Compound	Space group	Theory	Spontaneous magnetization [T]
Cl6 I2 Pu1	C2/c	r2SCAN+rVV10	0.15